Computed values

compound, symmetry, case, method, remark, result, measured
alpha-AgAlO2, -, "hydrogen substituting for oxygen (HO), 1 out of 14", SevenNet-0 (machine-learned potential), -, energy of substitution 3.14 eV, -
H1 Ni2 (10-11) surface, P-3m1, 9.6-Å-thick slab, HSE06, -, calculated band gap Eg 0.00 eV, -
scheelite-type YVO4, I41/a, -, PET-MAD-S 1.6 (machine-learned potential), -, G_VRH 62.28 GPa; E_Hill 163.9 GPa; single-crystal elastic constant C11 242.6 GPa; single-crystal elastic constant C12 124.0 GPa; single-crystal elastic constant C13 99.27 GPa; single-crystal elastic constant C33 213.4 GPa, YVO4 (I41/amd): Young's modulus 133 GPa
Ir, I4/mmm, "substitutional rhenium (ReIr), 1 out of 36", vdW-DF-cx, doubtful: it includes the strain energy of another functional's geometry, energy of substitution -0.71 eV, -